| compound | space group | system | functional | result | experiment |
|---|---|---|---|---|---|
| iron(II) disulfide | - | (001)-oriented film, t ≈ 8 Å, outermost S atoms replaced with Te | HSEsol | ionization potential 5.32 eV | - |
| iron monoboride | #141 | (110) slab, d_slab = 4.1 Å | PBEsol | work function 5.28 eV | FeB (Pnma): work function = 3.6 eV |